Calculated properties

Q: What does HSE06-D3//r2SCAN+rVV10 give for SiF4 on the Ge(100)-(2×1):H surface, one H on every dimer atom (molecularly adsorbed at 0.78 per nm²) (remark: not checked against measurements)?
A: The adsorption energy (negative if bound) is -0.29 eV.

Task: estimate the r2SCAN+rVV10//rev-vdW-DF2 result for CH3NCH2 adsorbed on Ru/Si-terminated CsCl-type RuSi(110) (remark: the same calculation in rev-vdW-DF2 missed its lab check).
Answer: adsorption energy E_ads (negative = bound) -1.37 eV and ΔE_form with CH4, NH3 and H2 gases as the energy reference 2.12 eV